formula	system	functional	remark	ΔEIS(C 1s) relative to C bonded to H and 3 F in gaseous CHF3 [eV]
fluorinated (001)-oriented m-HfO2 slab with 7.6 bridge-bonded F atoms per nm²	C atom (bonded to H and 3 F) of intact adsorbed CHF3, surface coverage 0.95 nm⁻²	r2SCAN ΔSCF on r2SCAN+rVV10 geometries	not checked against measurements; one of several forms of this termination; the surface is metastable, as it has a lower form	0.59